Calculated properties

HgLa₂ in #194 was studied in PBEsol, where its DOS within ~0.2 eV of EF equals 1.360 states/eV per atom.
Within rev-vdW-DF2, Nb₄Ta₂C₃ in #164 (+1.5% axial strain in the [11̄00] direction) (remark: doubtful) is found to have a DOS within ~0.2 eV of EF of 0.377 states/eV per atom.
CdMnO2 in R-3m (+1.5% biaxial strain in the (0001) plane) was studied in revPBE (remark: not the ground state; doubtful), where its DOS within ~0.2 eV of EF equals 0.139 states/eV per atom and its electron spin polarization in an energy window around EF equals 85.12 %.
AgBGe in #194 was studied in LDA, where its DOS within ~0.2 eV of EF equals 0.152 states/eV per atom.